Task: estimate the r2SCAN+rVV10 result for Gd3InO (Pm-3m).
Answer: calculated band gap 0.00 eV

Task: estimate the hybrid DFT (HSE06) result for L12 Pt3Zn (Pm-3m).
Answer: calculated band gap 0.00 eV

Q: What does r2SCAN+rVV10 give for KLi2SbS4 (I-42m)?
A: The calculated band gap is 2.50 eV.

Task: estimate the DFT (r2SCAN) result for AuTa2S4 (Imm2).
Answer: calculated band gap 0.00 eV